{"formula": "CdZnGeSe4", "sg": "I-4", "xc": "PET-MAD-S 1.6+D3(BJ) (machine-learned potential)", "heat of formation [eV per atom]": -0.57}
{"formula": "PrNiC2", "sg": "Amm2", "xc": "MACE-MPA-0 (machine-learned potential)", "heat of formation [eV per atom]": -0.31}
{"formula": "cubic MnZn4Zr", "sg": "F-43m, No. 216", "xc": "SCAN+rVV10", "remark": "doubtful: it includes the strain energy of another functional's geometry", "heat of formation [eV per atom]": -0.21}
{"formula": "orthorhombic AuGaTiZn", "sg": "Pmmm, No. 47", "xc": "optB86b-vdW", "heat of formation [eV per atom]": -0.37}
{"formula": "monoclinic C3GeSi3Sn5", "sg": "Cm, No. 8", "xc": "DFT (PBEsol)", "remark": "doubtful: it relaxed to a cell whose proportions differ from the given one's by over 8%", "heat of formation [eV per atom]": 0.61}
{"formula": "tetragonal Al3Rh4W", "sg": "P4/mmm, No. 123", "xc": "r2SCAN+SOC", "heat of formation [eV per atom]": -0.88}
{"formula": "trigonal Hf2N4NbZr", "sg": "P3m1, No. 156", "xc": "HSE06 hybrid DFT", "remark": "doubtful: it includes the strain energy of another functional's geometry", "heat of formation [eV per atom]": -1.61}
{"formula": "TaHf2MoCo2", "sg": "Fmm2", "xc": "r2SCAN+rVV10", "heat of formation [eV per atom]": -0.13}
{"formula": "hexagonal LaZr3", "sg": "P-6m2, No. 187", "xc": "r2SCAN+SOC", "heat of formation [eV per atom]": 0.12}
{"formula": "orthorhombic ordered Sc0.625In0.375N", "sg": "Immm, No. 71", "xc": "HSE06 hybrid DFT", "heat of formation [eV per atom]": -1.17}
{"formula": "trigonal Lu3N2", "sg": "P-3m1, No. 164", "xc": "r2SCAN meta-GGA", "heat of formation [eV per atom]": -1.62}
{"formula": "trigonal AlAs4Ga5N2", "sg": "P3m1, No. 156", "xc": "PET-OMAD-S (machine-learned potential)", "heat of formation [eV per atom]": -0.17}
{"formula": "orthorhombic Ca3Ni2O5", "sg": "Immm, No. 71", "xc": "DFT (PBEsol)", "remark": "doubtful", "heat of formation [eV per atom]": -2.16}
{"formula": "rhombohedral Ga5N3P2", "sg": "R-3m, No. 166", "xc": "DFT (PBEsol)", "heat of formation [eV per atom]": 0.04}
{"formula": "tetragonal tristrontium aluminate (Sr3Al2O6)", "sg": "I4/mmm, No. 139", "measured": "Sr3Al2O6 (Pa-3): formation enthalpy = -844.79 kcal/mol (298 K)", "xc": "MACE-MPA-0 (machine-learned potential)", "heat of formation [eV per atom]": -3.04}
{"formula": "monoclinic Cu2MgSeSiTe3", "sg": "Cm, No. 8", "xc": "HSE06 hybrid DFT", "heat of formation [eV per atom]": -0.47}